Simulation summary

Formula	Symmetry	Case	Functional	Result
Pt7Cu	Fm-3m	-	r2SCAN	electron-phonon coupling strength 0.46; proportion of the total e-ph coupling strength λ carried by the three lowest-lying branches 26 %; superconducting critical temperature T_c 0.55 K; T_c (anisotropic) 0.77 K; McMillan T_c 0.62 K; Tc (Allen-Dynes) 0.63 K
Sn2O(CN2)	Pccn	free holes	r2SCAN + SOC	thermoelectric power at 900 K and a carrier density of 1e+18 cm⁻³ 588 μV K⁻¹; thermoelectric power at 900 K and a carrier density of 1e+19 cm⁻³ 391 μV K⁻¹; thermoelectric power at 900 K and a carrier density of 1e+20 cm⁻³ 202 μV K⁻¹; thermoelectric power at 900 K and a carrier density of 1e+21 cm⁻³ 70 μV K⁻¹